Simulation summary

compound  case  functional  remark  result
a free-standing (110) film of 8 cation layers cut from polar orthorhombic (Pca21) ZrO2  polar axis c, with 3 HCl taken up on each face per 37 Å² cell  LDA on r2SCAN+rVV10 geometries  not checked against measurements  surface formation energy (mean of both faces, relative to the crystal and free HCl at 0 K) -0.7 J m⁻²; formation energy relative to monoclinic P21/c bulk and gas-phase HCl at 0 K -162.1 meV per cation; polymorph energy of the bulk from which the slab was cut, measured from the monoclinic (P21/c) bulk 40.1 meV per cation; ΔE per adsorbed HCl with respect to the clean film (negative when adsorption is favored) -1.871 eV
a free-standing (100) film of 7 cation layers cut from antipolar orthorhombic (Pbca) HfO2  indexed on a 10.0 × 5.2 × 5.0 Å cell, bare  LDA on r2SCAN+rVV10 geometries  not checked against measurements  surface formation energy (mean of both faces) 2.3 J m⁻²; excess energy over the monoclinic bulk crystal (space group P21/c) 571.6 meV per cation; polymorph energy of the bulk from which the slab was cut, measured from the monoclinic (P21/c) bulk 28.9 meV per cation; magnitude of the vacuum potential step across the slab 0.18 eV
a free-standing (001) film of 6 cation layers cut from antipolar orthorhombic (Pbca) Hf0.5Zr0.5O2  indexed on a 10.0 × 5.2 × 5.1 Å cell, Hf and Zr in alternate planes, at -3% biaxial strain, bare  LDA on r2SCAN+rVV10 geometries  not checked against measurements  surface formation energy (mean of both faces, relative to the equally strained crystal) 2.0 J m⁻²; E − E<sub>bulk</sub>(monoclinic P21/c, unstrained) 594.9 meV per cation; ΔE<sub>bulk</sub> of the parent crystal at the same strain vs. the strain-free m-phase (P21/c) 72.1 meV per cation; magnitude of the vacuum potential step across the slab 0.00 eV